Simulation summary

Ge2As2Se5 (P-3m1), Se vacancy, site 2d at 1/3 2/3 0.41, in the growth that favours it most
functional: r²SCAN+rVV10 with HSE06 band edges
remark: further charges may be stable; By its imaginary polar vibration the perfect crystal would distort at 0 K, and these numbers are for the undistorted form
formation energy with Fermi level in mid gap: 0.54 eV

TaSe2 (Fmm2)
functional: r²SCAN+rVV10
formation energy: -0.94 eV/atom

Sc8C3N (R-3m), (0001) surface plane, 4 Sc termination above C3N
functional: DFT (r2SCAN)
outer atoms move out from slab middle (Sc): -0.07 Å

alpha-Al2O3, complex of a substitutional C impurity at the O site and a substitutional Si impurity at the Al site (CO–SiAl)
functional: hybrid DFT (HSE06)
remark: the host may rearrange around C_O–Si_Al(+7); C_O–Si_Al(+7) may not be converged; C_O–Si_Al(+5) has rearranged away from the named sites; C_O–Si_Al(+5) may not be converged; the host may rearrange around C_O–Si_Al(+5)
transition level above valence band (+7/+5): 0.55 eV
transition level below conduction band (+7/+5): 7.55 eV

ordered Ga0.75Al0.25N (Cm), N vacancy (VN), 2a site at (0.44, 0, 0.77)
functional: r²SCAN with HSE06 band edges
transition level above valence band (0/-1): 3.40 eV
transition level below conduction band (0/-1): 0.32 eV

Al2BiAs (I-42d), (101) surface plane, half a plane of Bi termination above Al, from the bulk band edges
functional: hybrid DFT (HSE06)
ionization potential: 4.88 eV

KZr(HPO4)(PO4) (P2/c), substitutional Cl impurity at the O site (ClO), 4g site at (0.25, 0.29, 0.21), under growth conditions most favorable to the defect
functional: r²SCAN with HSE06 band edges
formation energy with Fermi level at valence band top (charge +1): -1.72 eV
formation energy with Fermi level at valence band top (charge 0): 3.16 eV
formation energy with Fermi level at valence band top (charge -1): 7.06 eV

InGaZnO4 (P2/m), complex of a substitutional Li impurity at the Zn site and a F interstitial (Li_Zn–F_i), ordered alloy
functional: hybrid DFT (HSE06)
remark: Li_Zn–F_i can rearrange into a lower defect; shallow levels aren't counted
lowest stable charge: -2 e

ordered In0.5Ga0.5As, interstitial Ca (Ca_i) diffusion, ordered zinc-blende, q=+2
functional: DFT (r2SCAN)
migration barrier (within the (0 0 1) plane): 1.24 eV

Ag2CdO4 (I41/a), interstitial H
functional: r²SCAN with HSE06 band edges
remark: further charges may be stable
unpaired electrons (charge +1): 0.00
unpaired electrons (charge 0): 1

Lu4Hf3O12 (P-1), substitutional Zr impurity at the Lu site (ZrLu), Wyckoff 2i, x = 0.39, y = 0.7, z = 0.87, growth conditions giving the defect its lowest formation energy
functional: r²SCAN with HSE06 band edges
remark: further charges may be stable
formation energy with Fermi level at valence band top (charge +1): -4.39 eV
formation energy with Fermi level at valence band top (charge 0): 0.90 eV
formation energy with Fermi level at valence band top (charge -1): 6.09 eV
formation energy with Fermi level at valence band top (charge -2): 11.64 eV
formation energy with Fermi level at valence band top (charge -3): 17.18 eV

wurtzite AlN, complex of a substitutional B impurity at the Al site and a substitutional Zr impurity at the Al site (BAl–ZrAl)
functional: hybrid DFT (HSE06)
transition level above valence band (+2/+1): 0.23 eV
transition level below conduction band (+2/+1): 5.37 eV
transition level above valence band (+1/0): 4.32 eV
transition level below conduction band (+1/0): 1.28 eV
transition level above valence band (0/-1): 5.04 eV
transition level below conduction band (0/-1): 0.56 eV

Ga2AlSb3 (I-4m2), (001) surface plane, half a plane of Ga termination above Sb and Al, from the bulk band edges
functional: r²SCAN+rVV10
electron affinity: 3.76 eV

SrAg2SiS4 (I222), Si vacancy (VSi), growth conditions giving the lowest defect formation energy
functional: r²SCAN with HSE06 band edges
formation energy with Fermi level in mid gap: 0.88 eV

Al2(CN2)3 (R-3c), antisite N on the Al sublattice (NAl)
functional: r²SCAN with HSE06 band edges
transition level above valence band (0/-1): 2.02 eV
transition level below conduction band (0/-1): 2.15 eV

Y3ScO6 (R-3), substitutional Cl impurity at the O site (ClO), 18f (0.03, 0.21, 0.4), growth conditions giving the lowest defect formation energy
functional: r²SCAN with HSE06 band edges
formation energy with Fermi level at valence band top (charge +1): -3.27 eV
formation energy with Fermi level at valence band top (charge 0): 1.75 eV
formation energy with Fermi level at valence band top (charge -1): 7.70 eV

PbPo (Fm-3m), (110) surface plane, PbPo termination above PbPo, from the bulk band edges
functional: r²SCAN+rVV10
electron affinity: 4.02 eV

4H-SiC, substitutional Ba impurity at the Si site (BaSi), 2a site at (0, 0, 0)
functional: hybrid DFT (HSE06)
transition level above valence band (+2/+1): 0.53 eV
transition level below conduction band (+2/+1): 2.61 eV
transition level above valence band (+1/0): 1.12 eV
transition level below conduction band (+1/0): 2.02 eV
transition level above valence band (0/-1): 1.43 eV
transition level below conduction band (0/-1): 1.71 eV

Zn2TaN3 (Cmc2_1), Ta vacancy (VTa)
functional: r²SCAN with HSE06 band edges
remark: further charges may be stable
transition level above valence band (+1/0): 2.31 eV
transition level below conduction band (+1/0): 1.19 eV
transition level above valence band (0/-1): 2.55 eV
transition level below conduction band (0/-1): 0.94 eV
transition level above valence band (-1/-3): 2.67 eV
transition level below conduction band (-1/-3): 0.83 eV

Cd5OS4 (I-4m2), substitutional F impurity at the S site (FS), 4f position, fractional coordinates 0, 0.5, 0.66, optimal growth conditions for forming this defect
functional: r²SCAN with HSE06 band edges
formation energy with Fermi level at valence band top (charge +1): -0.97 eV
formation energy with Fermi level at valence band top (charge 0): 0.75 eV
formation energy with Fermi level at valence band top (charge -1): 2.85 eV

Er3CuSnS7 (P6_3), (11-20) surface plane, Er termination above Er and 3 S
functional: DFT (r2SCAN)
outer atoms move out from slab middle (Er): -0.65 Å

BiTiNbO6 (P1)
functional: DFT (r2SCAN)
volume: 13.4 Å³/atom

wolframite-type MgMoO4, neutral O vacancy (VO), 4g (0.28, 0.39, 0.06), oxygen-rich growth
functional: DFT (r2SCAN)
formation energy: 4.76 eV

YbCoC2 (Amm2), (100) surface plane, half a plane of Yb termination above CoC2
functional: DFT (r2SCAN)
work function: 1.97 eV